DFT results

* As1 Pd1 Ru1 (space group P4/nmm, tetragonal): PBEsol+DMFT largest lasting magnetic moment of any d shell in the paramagnetic regime 0.230 μ_B, max. d-shell μ<sub>inst</sub> 1.497 μ_B, m*/m<sub>band</sub> 1.202